Compound, System, Method, Remark, Quadrupole coupling C_Q of ¹⁷O [MHz], Field-gradient asymmetry η
amorphous InGaZnO4 cooled from the melt at 270 K/ps, "O atom (bonded to 1 In, 1 Ga and 2 Zn; 3.09 Å from the defect) at interstitial H (charge -1; as H on metal; nearest metals Ga at 1.6 Å, Zn at 2.3 Å, Zn at 2.5 Å, In at 3.1 Å and Ga at 3.1 Å)", r2SCAN, such values missed their lab check; a learned potential made the glass; usually not the lowest form at this charge, 2.83, 0.35